{"compound": "gas-phase dissociative ionization e⁻ + SeMe(tBu) → Se(tBu) + CH3⁺ + 2 e⁻", "method": "PBE0-D3(BJ)//ωB97X-D3(BJ)", "remark": "not checked against measurements", "thermochemical threshold energy at 0 K [eV]": 12.63}
{"compound": "saddle point on the gas-phase ligand-exchange path from ReCl5 + SiH3N(CH3)2 to Re(N(CH3)2)Cl4 + SiH3Cl", "system": "triplet path", "method": "ωB97X-D3(BJ)", "Si-Cl distance (forming bond) [Å]": 2.24, "Si-Cl Mayer bond order (forming bond)": 0.72}